r²SCAN+rVV10, without spin-orbit coupling, over all directions predicts that Ba₂CdSe₃ [Pnma, orthorhombic] has an electron band mass of 0.28 mₑ. r2SCAN predicts that a (010) slab of HfCrCo [Amm2, orthorhombic] has a surface energy σ of 2.33 J/m^2. r2SCAN gives NaRh₄Ge₆ [I4̄2m, tetragonal] an average energy of a set of vacancies of 1.77 eV. r2SCAN gives monoclinic La₂Ti₂O₇ a modulus of rigidity (G) of 69 GPa and an elastic modulus of 179 GPa. r2SCAN predicts that Mg₂ZnP₂ [P3m1, trigonal] has a formation energy per atom of -0.64 eV/atom. r2SCAN gives interstitial C in Ti2WPd [P4/mmm] a binding energy of a single interstitial C atom of 0.04 eV, a ΔV on adding one C atom of 9.6 Å3 and a difference in total cell magnetic moment (with minus without one interstitial C atom) of 0.00 μB. r2SCAN predicts that orthorhombic Fe3B [Pnma] has a formation energy per atom of -0.16 eV/atom. r2SCAN predicts that Cu₂NiSnO₄ [C2/m, monoclinic] has a magnetic moment per atom of 0.00 Bohr magnetons per atom. the study of a defect (r²SCAN+rVV10, against HSE06's band edges) gives substitutional Ga on the Sn site (Ga_Sn) in SnPOF₇ [Pbca, orthorhombic] an energy of formation of the defect with the Fermi energy at the gap centre, in the growth limit that favours it of 2.25 eV. r2SCAN gives Mn₄Co₃ [R3̄, rhombohedral] a crystal elongation from the Wulff construction of 1.008, a flatness of the minimum-surface-energy crystal shape of 1, a fraction of the Wulff shape covered by the predominant {hkl} family of 31 %, a ⟨γ⟩_Wulff of 2.33 J/m^2, an energy of formation of a 5 nm nanocrystal of 0.060 eV/atom and an equilibrium crystal shape (ECS) sphericity Ψ of 0.96. r2SCAN gives a (010) slab of Y₅P₄Se [Immm, orthorhombic] (remark: on (010), N next to Y, H to P and Y) a r2SCAN activation energy for dissociation of adsorbed NH₃ of 1.36 eV, an E_a(NH₃(g) dissociative adsorption, r2SCAN) of 0.36 eV, an adsorption energy ΔE_ads of NH₃ dissociated into neighboring fragments, calculated with r2SCAN of 0.36 eV and a transition-state (TS) energy for NH₃ splitting at the r2SCAN level of 0.358 eV. r2SCAN gives a (0001) slab of Sc₂Co₃Ru [P6₃/mmc, hexagonal] (remark: on (0001), O next to Sc, H to Ru and Sc) a r2SCAN activation energy for dissociation of adsorbed H₂O of 0.30 eV and a transition-state (TS) energy for H₂O splitting at the r2SCAN level of -0.729 eV. r²SCAN+rVV10 predicts that Nd2Pt2O7 [Fd-3m] has a theoretical density of 9.34 g/cc and an E_hull (compound itself excluded from the hull) of -80 meV/atom. r2SCAN gives a (010) slab of NbGaGe [Cmcm, orthorhombic] a H adsorption energy (r2SCAN) of 0.07 eV, a N adsorption energy (r2SCAN) of 0.54 eV and a r2SCAN adsorption energy of H relative to that of N of -0.46 eV. r2SCAN gives Ba₂SnS₄ [P2₁/c, monoclinic] a theoretical density of 4.21 g/cc, an E_hull (compound itself excluded from the hull) of -7 meV/atom and a cohesive energy E_c of 4.42 eV/atom. When it is measured, the density is 4.09 g/cm³ (α, modified β-K2SO4 type). r2SCAN gives Ag₇PS₆ [P2₁3, cubic] a theoretical band gap of 1.34 eV. HSE06 gives MnHf₁₄ZrO₃₂ [P1, triclinic] a theoretical band gap of 3.17 eV. r2SCAN gives NiV2O6 [P-1] a theoretical density of 4.42 g/cc, an E_hull (compound itself excluded from the hull) of -4 meV/atom and a cohesive energy E_c of 5.69 eV/atom. r2SCAN gives Pr₂GaSe [Cmcm, orthorhombic] a theoretical density of 6.53 g/cc, an E_hull (compound itself excluded from the hull) of 14 meV/atom and a density of states at the Fermi energy of 0.45 per eV per atom. r²SCAN+U gives BaSm₂CoO₅ [Immm, orthorhombic] a theoretical density of 7.33 g/cc and an E_hull (compound itself excluded from the hull) of -31 meV/atom. r2SCAN gives a (001) slab of Sc₅Si₄ [Cmce, orthorhombic] a work function of 3.05 eV. r2SCAN gives CsCl-type YTl [Pm3̄m, cubic] (NSP calculation) a theoretical density of 9.00 g/cc, a cohesive energy E_c of 3.56 eV/atom and a density of states at the Fermi energy of 0.693 per eV per atom. r²SCAN+rVV10 gives CrO(PO₄) [P4/n, tetragonal] an atomic volume of 10.9 Å³ per atom. r2SCAN predicts that a (101̄1) slab of GdAl₃ [P6₃/mmc, hexagonal] has a work function of 3.98 eV.